Simulation summary

Within r2SCAN, an O atom (bonded to 2 In, 1 Ga and 1 Zn; to 2 In and 1 Zn without the defect; 3.31 Å from the defect) at interstitial H (charge -1; as a hydroxyl; nearest metals Zn at 2.4 Å, Zn at 2.4 Å, In at 2.5 Å, Ga at 2.6 Å and In at 2.6 Å) in amorphous InGaZnO4 (cooled at 270 K/ps) (remark: not checked against measurements; a learned potential made the glass; metals trap two of the electrons, and in HSE06 such forms are almost never as stable as charge +1; without the cell's charged background, about 0.2 eV higher per unit of positive charge; with the core hole its sign may differ) is found to have an O 1s binding energy shift in the initial-state approximation, relative to the O mean in the pristine film of 0.27 eV and an initial-state O 1s core-level binding energy shift relative to the same atom in the defect-free structure of 0.39 eV.